DFT results

crystal, symmetry, case, method, remark, result
Hf2SnGeO8, #65, +0.75% biaxial strain in the (010) plane, PET-MAD-S 1.6 (machine-learned potential), -, strain energy 2.527 meV/atom; ⟨σ_∥⟩ (tension positive) 4.580 GPa
Ti2PtNiSi2, #11, +2.25% shear strain between [100] and [010], DFT-PBEsol, -, strain energy 2.842 meV/atom; τ 2.931 GPa
V3GeTe5Se, Fmm2, +4.5% shear strain between [010] and [001], PET-MAD-S 1.6 (machine-learned potential), -, strain energy 7.345 meV/atom; τ 2.478 GPa
CoO, #160, -2% biaxial strain in the (0001) plane, MACE-MPA-0 (machine-learned potential), doubtful, strain energy 7.938 meV/atom; ⟨σ_∥⟩ (tension positive) -5.199 GPa